First-principles data

DFT (LDA) gives monoclinic ZrO2 (space group #14) a formation energy of -3.84 eV per atom. Experiment gives it a formation enthalpy of -1100.6 kJ/mol (baddeleyite, 298 K).

MACE-MPA-0 (machine-learned potential) predicts that Ge4S3Se5 (space group C2) has a formation energy of -0.28 eV per atom.

DFT (r2SCAN) predicts that NiRu3Si8 (space group #221) (remark: doubtful: it includes the strain energy of another functional's geometry) has a formation energy of -0.30 eV per atom.

DFT-PBEsol gives BaSrZrRuO6 (space group #47) a formation energy of -2.62 eV per atom.

DFT (LDA) gives Pb3SiC2 (space group #156) (remark: doubtful: it includes the strain energy of another functional's geometry) a formation energy of 0.82 eV per atom.

DFT (LDA) gives Cr3Te (space group #225) a formation energy of 0.43 eV per atom.

DFT-PBE predicts that Ba2TiNbS6 (space group #164) (remark: doubtful: it includes the strain energy of another functional's geometry) has a formation energy of -1.74 eV per atom.

DFT-PBEsol predicts that SiC3O8 (space group #5) has a formation energy of -1.41 eV per atom.

DFT (LDA) predicts that ordered AlSe0.5S0.5 (space group #186) has a formation energy of -0.84 eV per atom.

LAK predicts that ordered Si0.5Ge0.5 (space group #1) (remark: doubtful: it includes the strain energy of another functional's geometry) has a formation energy of 0.31 eV per atom.

DFT-PBEsol predicts that In2AlNSb2 (space group I-4m2) has a formation energy of 0.16 eV per atom.

DFT-PBEsol predicts that ThB12 (space group #225) has a formation energy of -0.27 eV per atom.

PBEsol+D3(BJ) predicts that ferroelectric NaNO2 (remark: doubtful: it includes the strain energy of another functional's geometry) has a formation energy of -0.99 eV per atom. Experimentally, it has a formation enthalpy of -358.65 kJ/mol (298 K).

PET-OMAD-S (machine-learned potential) predicts that Nb3Te4 (space group P63/m) has a formation energy of -0.48 eV per atom.

DFT-PBEsol gives Cs3NbAl2C3 (space group #189) (remark: doubtful: it includes the strain energy of another functional's geometry) a formation energy of 0.56 eV per atom.

PBE+D3(BJ) gives high-temperature clinoenstatite (MgSiO3) (space group #15) (remark: doubtful: it includes the strain energy of another functional's geometry) a formation energy of -2.82 eV per atom. Experimentally, MgSiO3 (orthoenstatite, Pbca) has a formation enthalpy of -1546 kJ/mol, or -3.2052 eV/atom (298 K).

DFT (LDA) predicts that Nb6GaGe (space group Pm-3) has a formation energy of -0.28 eV per atom.

DFT-PBEsol predicts that Ag3Cr3SeS2Te3 (space group #8) (remark: doubtful: it includes the strain energy of another functional's geometry) has a formation energy of -0.20 eV per atom.

revPBE+D3(BJ) predicts that Al5InAs6 (space group #8) (remark: doubtful: it includes the strain energy of another functional's geometry) has a formation energy of -0.31 eV per atom.

r2SCAN+D3(BJ) gives K2SeBr3Cl3 (space group #166) a formation energy of -1.27 eV per atom.

DFT (LDA) predicts that Nb3Cd (space group #223) has a formation energy of 0.13 eV per atom.

PBE+D3(BJ) predicts that a sheet of ZrTiN2I2 (space group Pmm2) (1 layer) has a formation energy of -1.41 eV per atom.

DFT-PBE predicts that TiMo2Si6 (space group #21) (remark: doubtful: it includes the strain energy of another functional's geometry) has a formation energy of -0.50 eV per atom.

PBE+D3(BJ) predicts that Mo2ReS6 (space group Cm) has a formation energy of -0.80 eV per atom.